First-principles data

BiSbAs2 in R3m was studied in DFT (LDA), where its elastic constant C33 equals 47.69 GPa, its elastic constant C44 equals 9.19 GPa and its Poisson's ratio (Hill average) equals 0.306.
Within DFT-PBEsol, ScPd2Al3 in P6/mmm is found to have an elastic constant C33 of 286.5 GPa, an elastic constant C44 of 71.75 GPa, a Poisson's ratio (Hill average) of 0.264, a longitudinal speed of sound in a polycrystal of 6.238 km/s, a transverse speed of sound in a polycrystal of 3.534 km/s and an elastic Debye temperature of 460.6 K.
HfZr4WN6 in P3m1 was studied in DFT-PBEsol, where its elastic constant C33 equals 517.4 GPa, its elastic constant C44 equals 127.9 GPa, its Poisson's ratio (Hill average) equals 0.270, its longitudinal speed of sound in a polycrystal equals 7.001 km/s, its transverse speed of sound in a polycrystal equals 3.929 km/s and its elastic Debye temperature equals 579.0 K.
Y2Si in I4/mcm was studied in DFT-PBEsol, where its elastic constant C33 equals 91.52 GPa, its elastic constant C44 equals 43.34 GPa, its Drude plasma energy (mean over directions) equals 3.171 eV, its Drude plasma energy (in the basal plane) equals 3.020 eV, its Drude plasma energy (along c) equals 3.452 eV and its resistivity times mean free path, ρλ (mean over directions) equals 15.20 10⁻¹⁶ Ω m².